DFT results

Task: estimate the DFT-PBEsol result for a (010) film of ScInN2 (parent-cubic {110} orientation, thickness of about 8 Å, with replacement of the outermost scandium by yttrium).
Answer: mean nearest-neighbour distance 2.210 Å, distance between the outermost atomic planes 6.574 Å and nearest-neighbor distance between a substituted site and the rest of the film 2.166 Å

Task: estimate the r²SCAN+D3(BJ) result for a neutral O vacancy (next to 2 Mg and 2 Sn) in MgSn3O4 (space group Pmm2) (32-atom cell).
Answer: average displacement of first-nearest-neighbor atoms away from the defect site 0.007 Å and displacement d_max of the most displaced host atom 0.140 Å

Task: estimate the rev-vdW-DF2 result for a sheet of CdTeMoO6 (space group P-421m) (2 layers).
Answer: cleavage energy 0.5 J m-2

Task: estimate the DFT-PBE result for a Ga atom occupying an Al lattice site (3-fold site) in Al2NP (space group #156) (1 in every 18, with -0.5% equibiaxial strain parallel to (0001) in the ordered crystal's frame) (remark: doubtful: it includes the strain energy of another functional's geometry).
Answer: substitution energy 1.2 eV

Task: estimate the HSE06@PBE result for a (0001) film of SiO2 (roughly 9 Å in thickness, outermost O sites occupied by S).
Answer: ionization potential 8.0 eV

Task: estimate the hybrid DFT (HSE06) result for B1 ZnO.
Answer: theoretical band gap 2.6 eV
When ZnO (hexagonal) is measured, the band gap is 3.2 eV (300 K, direct).

Q: What does HSE06@PBE give for RbAgC2N2 (space group R-3)?
A: The theoretical band gap is 4.7 eV.

Q: What does DFT-PBEsol give for an As atom occupying a Si lattice site (site 1 of 7) in SnSi7 (space group #156) (site fraction 1/28)?
A: The density of states within about 0.4 eV of the Fermi energy is 0.149 states/eV per atom.

Q: What does SevenNet-l3i5 (machine-learned potential) give for Ir9Ag2Cu (space group #6)?
A: The average volume per atom is 15 A^3/atom.

Task: estimate the PET-OMAD-S+D3(BJ) (machine-learned potential) result for Bi2Sb2Se3Te3 (space group Cm).
Answer: GH 21.89 GPa and Young's modulus (Voigt–Reuss–Hill average) 56.58 GPa

Task: estimate the PET-OMat-S (machine-learned potential) result for a sheet of InGa5Se3Te2S.
Answer: average in-plane Young's modulus of the sheet 57.42 N/m

Q: What does DFT-PBEsol give for Li substituting for Zn in Cd2ZnTe3 (space group P3m1) (1 in 4) (remark: doubtful)?
A: The lattice parameter c is 11.02 Å.

Q: What does PBE+D3(BJ) give for WMo3S5Se3 (space group Pm)?
A: The theoretical max. energy gap near EF is 0.741 eV and the theoretical energy of the lowest unoccupied state relative to the highest occupied state is 0.741 eV.

Task: estimate the DFT-PBEsol result for a B2 HfOs(110) slab (film thickness 9.1 Å).
Answer: density of states within about 0.2 eV of the Fermi energy 0.629 states/eV per atom

Q: What does PBE+D3 give for a sheet of Sb2S3 (space group #166) (thickness of 3 layers)?
A: The electron affinity is 5.3 eV.

Q: What does HSE06@PBE give for a β-Si3N4(0001) slab (film thickness 7.3 Å)?
A: The ionization potential is 6.7 eV.

Q: What does DFT (LDA) give for a sheet of SnPtS4 (space group #10) (1-layer-thick film)?
A: The theoretical band gap is 1.1 eV.

Q: What does PET-OMat-S (machine-learned potential) give for a MgZn3O4(010) slab (space group #38) (film thickness 7.9 Å)?
A: The surface energy σ is 2.5 J m-2.

Q: What does PET-MAD-S 1.6 (machine-learned potential) give for Ir3TeSe5 (space group #8)?
A: The GH is 47.34 GPa, the Young's modulus (Voigt–Reuss–Hill average) is 121.3 GPa, the highest Γ-point phonon frequency of the simulation cell is 243.0 cm⁻¹, the energy of mixing ΔE_mix (reference states: IrTe2 and IrSe2, both in space group C2/m) is -3.351 meV atom⁻¹, the Poisson's ratio (Voigt–Reuss–Hill average) is 0.281 and the polycrystalline P-wave velocity is 3.971 km s⁻¹.

Q: What does DFT-PBEsol give for NiCdZnSn (space group #156)?
A: The density of states within about 0.2 eV of the Fermi energy is 0.517 states/eV per atom, the ⟨vF⟩ is 7.654 10⁵ m/s, the GH is 21.43 GPa, the Young's modulus (Voigt–Reuss–Hill average) is 58.89 GPa, the second-order elastic constant C11 is 103.9 GPa and the second-order elastic constant C12 is 54.86 GPa.

Q: What does PET-OMat-S+D3(BJ) (machine-learned potential) give for KInTe2 (space group #140)?
A: The highest Γ-point phonon frequency of the simulation cell is 184.0 cm⁻¹.

Q: What does DFT-PBE give for Sr2MgB2S6 (space group #12) (remark: doubtful: it includes the strain energy of another functional's geometry)?
A: The formation energy from the elements is -1.3 eV/atom.

Q: What does DFT (r2SCAN) give for a C(111) slab (space group #227) (4.1-Å-thick slab passivated with hydrogen)?
A: The electron affinity is 0.7 eV.

Task: estimate the PET-OMat-S (machine-learned potential) result for IrWO5 (space group #6).
Answer: average volume per atom 14 A^3/atom